Simulation summary

Al3Zr12Mg in Im-3m was studied in DFT-r2SCAN, where its density equals 5.85 g/cm³, its energy above competing phases equals 6 meV/atom, its cohesive energy equals 5.28 eV/atom and its states at Fermi level equals 0.73 per eV per atom.

Within DFT-r2SCAN, double perovskite lanthanum magnesium titanate is found to have a density of 6.06 g/cm³, an energy above competing phases of -29 meV/atom and a cohesive energy of 6.70 eV/atom.